Simulation summary

Stillinger-Weber (force field) run on HgS3TeZn3 in Pmm2, orthorhombic finished: mean atomic volume = 23.1 A^3/atom
r²SCAN+rVV10 run on Cu4InSc in F-43m, cubic finished: electronic density of states near the Fermi level (within about 0.2 eV) = 0.096 states/eV per atom